V3SiN(130) (space group Cmcm) by PET-MAD, on structures that it relaxed and DFT didn't (remark: on (130), with the saddle 0.17 eV below the gas) -> barrier to splitting gaseous N2 by a learned potential, which relaxed the structures 0.00 eV
Cs2NaCaF5 (space group Imma), element: F, temperature: 800, vacancies: 0 by PET-MAD, by classical dynamics (remark: an upper limit) -> log10 of F's tracer diffusion coefficient (or its upper limit) at 800 K in the perfect crystal, in dynamics under a universal potential -7.15 cm²/s, log10 of F's ionic conductivity (or its upper limit) at 800 K in the perfect crystal, in dynamics under a universal potential -2.38 S/cm
BeSiAs2 (space group Pmc21) by DFT-r2SCAN -> magnetic moment 0.00 μB per atom
Pt2Si (space group Fm-3m), (100) surface by DFT-PBE -> work function 4.98 eV; vs expt.: Pt2Si (I4/mmm): work function 5.6 eV
Heusler Pd2ZrAl(111) by DFT-r2SCAN -> work function 4.59 eV
K5AlS4 (space group I-4) by DFT-r2SCAN -> volume 31.5 Å³ per atom
dimer-reconstructed surface with H2N–Si–CH2–Si(O)(O)–H units at an applied strain of −1% by DFT-PBE -> strain and crowding energy 0.95 eV per dimer, ionisation energy 3.90 eV
SrCu2GeS4 (space group I222) by DFT-r2SCAN -> magnetic moment 0.00 μB per atom
ThPd2GeSi(103) (space group I4mm) by r2SCAN+rVV10 -> surface energy 1.54 J/m²
NaBaH3 (space group Pnma), element: H, temperature: 600, vacancies: 2 by PET-MAD corrected by r2SCAN, by classical dynamics -> log10 of H's tracer diffusion coefficient (or its upper limit) at 600 K with 2% of its sites empty, in dynamics under a potential corrected by DFT -5.34 cm²/s, log ionic conductivity of H (or its upper limit) at 600 K with 2% of its sites empty -0.07 log₁₀ of S/cm
AcAl11SiO17N2 (space group P63mc) by DFT-HSE06 -> calculated band gap 6.00 eV
Ba2ZnAsN(10-1) (space group P21/m) by HSE06, with the vacuum from r2SCAN+rVV10 -> ionisation energy by HSE06 2.25 eV, electron affinity by HSE06 0.92 eV
DyNiOsSi2 (space group P4/nmm) by DFT-r2SCAN -> density 9.86 g/cm³, energy above competing phases 30 meV/atom, states at Fermi level 0.57 per eV per atom
KLiO (space group P4/nmm) by optB86b-vdW -> magnetic moment 0.00 μB per atom
CeZr3Sb (space group P4/nmm) by r2SCAN+rVV10 -> density 6.84 g/cm³, energy above competing phases 19 meV/atom, cohesive energy 5.55 eV/atom, states at Fermi level 0.69 per eV per atom
LaIr3(0001) (space group R-3m) by RPBE -> adsorption energy of N by RPBE -0.56 eV, adsorption energy of O by RPBE -0.83 eV, adsorption energy of N less that of O by RPBE 0.26 eV